First-principles data

LuAuGe (space group P6₃mc) (-0.5% uniaxial deformation along [0001]) was studied in PBEsol (remark: doubtful), where its average DOS within approximately ±0.2 eV of the Fermi level equals 0.155 states/eV per atom.